Simulation summary

| crystal | space group | system | method | remark | E_surf [J m⁻²] |
|---|---|---|---|---|---|
| (001) CoZn2Sn surface | P4_2/mnm | non-spin-polarized | r2SCAN+rVV10 | - | 1.3 |
| (001) GaSe surface | P2_1/c | - | r2SCAN+rVV10 | - | 0.5 |
| (210) SnGe7 surface | P-43m | - | DFT-r2SCAN | - | 1.0 |
| Ca4TiAs4 | P-43n | (100) surface | DFT-r2SCAN | may be polar | 0.8 |